RPBE//r2SCAN+rVV10 run on bare m-ZrO2(-111), reaction MoO2Cl2 → MoO2Cl* + Cl* (dissociative adsorption), 1.33 nm² cell (remark: not checked against measurements) finished: adsorption energy before reaction (negative if bound) = -0.73 eV, reaction energy (from the separated reactants to the product) = -0.87 eV, reaction energy (from the separated reactants to the product, at the best site found) = -0.89 eV
HSE06-D3(BJ)//r2SCAN+rVV10 with a ωB97M-V cluster correction run on SiO2 (amorphous, OH surface density 4.1/nm²), etch step (*O)3SiF + NH3(g) → (*O)2SiF(NH2) + *OH (NH3 breaking the Si-O back bond), at the Si that starts bonded to F at 1.58, O at 1.60, O at 1.61 and O at 1.63 Å, whose 1.61 Å bond breaks, 1.45 nm² cell (remark: not checked against measurements; one patch of a glass that a learned potential made; one site of one small amorphous model; the reference surface relaxed to a lower form; the surface is metastable, as it has a lower form) finished: adsorption energy before reaction (negative if bound) = -0.66 eV, reaction energy (from the separated reactants to the product) = -0.68 eV
ωB97M-V//r2SCAN+rVV10 with a CCSD(T) cluster correction run on H-terminated Si(001)-(2×1) apart from the reaction site, with one subsurface Ge atom directly below the reaction site, reaction Si2H6(g) → SiH3* + SiH3* (dissociative adsorption) at the two atoms of one dimer (bare Si and bare Si), 2.36 nm² cell (remark: not checked against measurements) finished: adsorption energy before reaction (negative if bound) = -0.46 eV, reaction energy (from the separated reactants to the product) = -2.77 eV
RPBE//r2SCAN+rVV10 run on hydrogen-covered AlN(0001), reaction Mg(C5H5)2(g) + H* → MgC5H5* + C5H6(g) (exchange with a surface group; the molecule's C atom bonds to the surface group's H atom, and the rest of the molecule stays on the surface) at a surface Al atom, H on three top atoms in four, 1.00 nm² cell (remark: not checked against measurements) finished: adsorption energy before reaction (negative if bound) = -0.19 eV
rev-vdW-DF2//r2SCAN+rVV10 run on chlorine-covered rutile TiO2(110) with 2.6 on-top and 2.6 bridge-site Cl atoms per nm², etch step *TiCl2 + HCl(g) → *TiCl2-Cl + H (on 1 O) (HCl splitting its H-Cl bond), at a site where one Ti atom starts bonded to O at 1.83, O at 1.84, O at 1.96, O at 2.01, Cl at 2.47, Cl at 2.50 Å, 1.15 nm² cell (remark: not checked against measurements; includes the strain of a crowded layer; sensitive to the slab's thickness) finished: adsorption energy before reaction (negative if bound) = -0.56 eV
ωB97M-V//r2SCAN+rVV10 run on H-covered Si(001)-2×1, reaction PH3(g) + H* → PH2* + H2(g) (exchange with a surface group; the two bonds swap partners) at a surface Si atom, 2.36 nm² cell (remark: not checked against measurements) finished: adsorption energy before reaction (negative if bound) = -0.29 eV, reaction energy (from the separated reactants to the separated products) = -0.21 eV, reaction energy (from the separated reactants to the adsorbed products, before desorption) = -0.25 eV, desorption energy of the gaseous product = 0.05 eV
rev-vdW-DF2//r2SCAN+rVV10 run on β phase of the clean GaAs(001)-c(4×4) surface, reaction Ga(C2H5)3(g) → Ga(C2H5)2* + C2H5* (dissociative adsorption) at the two atoms of one dimer (bare As and bare As), the dimer is the middle one of its block, 1.28 nm² cell (remark: not checked against measurements) finished: adsorption energy before reaction (negative if bound) = -0.72 eV, reaction energy (from the separated reactants to the product) = -1.24 eV
RPBE//r2SCAN+rVV10 run on hydroxylated bixbyite In2O3(111) (3.4 bridging OH nm⁻²), reaction O-H* + Si2Cl6 → O-Si(SiCl3)Cl2* + HCl (first ligand exchange; SiCl3 = trichlorosilyl), 1.78 nm² cell (remark: not checked against measurements) finished: adsorption energy before reaction (negative if bound) = 0.20 eV, reaction energy (from the separated reactants to the separated products, at the best site found) = 0.34 eV